Simulation summary

When the reaction Ru(cymene)(tmm)(g) + 14 HCOOH(g) → Ru(s) + 28 CO(g) + 24 H2(g) (cymene: p-cymene, tmm: trimethylenemethane) is calculated with RPBE//rev-vdW-DF2 (remark: this method missed its lab check, putting depositions too far uphill), the electronic contribution to the reaction energy is 29.82 eV, the reaction free energy at 200 °C with each gas at 1 bar is -0.85 eV, the reaction free energy at 300 °C with each gas at 1 bar is -5.95 eV and the reaction free energy at 400 °C with each gas at 1 bar is -11.09 eV.